DFT results

r²SCAN+U gives ScFeLi₂O₄ (space group #74) a calculated minimum direct band gap of 2.13 eV.
r2SCAN gives Sn₃Ca₉O₂ (space group #164) a calculated minimum direct band gap of 0.41 eV.
HSE06 gives GeSi3O8 (space group P3221) a calculated minimum direct band gap of 7.03 eV.
r2SCAN gives double perovskite IrZnLa₂O₆ a calculated minimum direct band gap of 0.21 eV.